formula; system; method; remark; d_min(Ta–Ta) [angstrom]; longest Ta-Ta bond distance [angstrom]; surface–adsorbate Ta–Cl bond length [angstrom]; surface–adsorbate Ta–Si bond length [angstrom]
bare Ta(110); "surface Ta atom (bonded to 10 Ta, and to Cl and Si of the adsorbate; 0.1 Å above the adsorbate-free surface's top heavy atom; one of 2 alike) beside reacted SiH2Cl2 (split into SiH (on Ta), H (on Ta) and 2 × Cl (on Ta)), coverage 0.81 per nm²"; r2SCAN+rVV10; other products may be lower; 2.85; 3.35; 2.60; 2.75